Calculated properties

| formula | space group | system | method | remark | A$_{iso}$(⁷⁵As) [MHz] | axial component T of the As-75 hyperfine tensor (A∥ = a$_{iso}$ + 2T) [MHz] |
|---|---|---|---|---|---|---|
| zinc-blende GaAs | F-43m | B on Ga's site next to Ga on As's site, charge +1, spin 1/2, about Cs symmetry, nucleus: As with 4 Ga at 2.44 to 2.47 Å, 4.04 Å from the atom with the most spin, mean of 2 alike | r2SCAN on HSE06 geometries | probably depends on the cell's size; the isotropic part lacks core polarization; in a test radical the isotropic part was over 25% off the all-electron value | 48.3 | 26.4 |